DFT results

Within r2SCAN+rVV10, a neutral Sn atom on Si's site in H-saturated 4H-SiC(0001) (0.98 nm² cell) is found to have a Bader charge of the Sn atom (in the top atomic layer) of 1.55 e, a Bader charge of the Sn atom (in the third atomic layer) of 1.61 e and a Bader charge of the Sn atom (in the fifth atomic layer) of 1.60 e.